Computed values

- clean α-Al2O3(0001) surface, surface Al atom (bonded to 3 O, and to F of the adsorbate; 0.5 Å above the adsorbate-free surface's top heavy atom; one of 2 alike) beside reacted WF6 (split into F4W (on Al and O) and 2 × F (on Al)), θ = 0.73 nm⁻²: r2SCAN+rVV10 (remark: other products may be lower) minimum Al–O bond length 1.71 Å, maximum Al–O bond length 1.94 Å, Al(surface)-F(adsorbate) bond distance 1.65 Å